Calculated properties

α-cristobalite SiO2(101) surface with 4.9 single silanol groups per nm², band of the torsion of CH3 bonded to C (mixed with the skeletal bend at N bonded to two C and Hf; 2 modes per cell) at the reacting site after the step O-H* + Hf(NEt2)4 → O-Hf(NEt2)3* + HNEt2, cell area 1.6 nm² by r²SCAN+rVV10 (remark: such values missed their lab check in r2SCAN+rVV10; the product may have lower forms; less sure, as it couples to atoms that were held) => harmonic wavenumber (intensity-weighted mean) 317 cm-1, harmonic wavenumber with D in place of H 264 cm-1
monoclinic hafnium oxide, C–Y complex (C_{O}–Y_{Hf}), charge +2, at a 3-fold site of O, C1 symmetry, local vibrational mode: the highest of 2, mainly a stretch of O-C by PBEsol at r²SCAN's lattice (remark: its lab check passed, but had no case like this) => harmonic wavenumber 1077 cm-1